Computed values

When TiVGa in P4/nmm, no. 129 is calculated with r2SCAN meta-GGA, the mean atomic volume is 14.9 Å³ per atom.
We ran r2SCAN meta-GGA on Fe3IrPt2 in P4/mmm, no. 123 and found that its mean atomic volume is 13.7 Å³ per atom.
We ran r2SCAN meta-GGA on Ta3Nb2Pt in P4/mmm, no. 123 and found that its mean atomic volume is 17.5 Å³ per atom.
When Pd4Ag3Ga in I4/mmm, no. 139 is calculated with r2SCAN meta-GGA, the mean atomic volume is 15.6 Å³ per atom.
When SrAu4Sn6 in I-42m is calculated with r2SCAN meta-GGA, the mean atomic volume is 26.0 Å³ per atom.
When RbBiZnO3 in P2_1/m, no. 11 is calculated with r2SCAN meta-GGA, the mean atomic volume is 18.6 Å³ per atom.
We ran r2SCAN meta-GGA on K2BeSnF6 in P1, no. 1 and found that its mean atomic volume is 18.2 Å³ per atom.
When Li4Th3Sn4 in Immm, no. 71 is calculated with r2SCAN meta-GGA, the mean atomic volume is 23.7 Å³ per atom.
When Cs2CuAuI6 in I4/mmm is calculated with r²SCAN+rVV10, the mean atomic volume is 39.0 Å³ per atom.
We ran r²SCAN+rVV10 on C11H12F3NO2 in P2_1, no. 4 and found that its mean atomic volume is 9.2 Å³ per atom.
We ran r2SCAN meta-GGA on LaMg3Ru in P2_1/m, no. 11 and found that its mean atomic volume is 23.4 Å³ per atom.
We ran r²SCAN+U on Rb2Pu3OsO12 in P-1, no. 2 and found that its mean atomic volume is 15.6 Å³ per atom.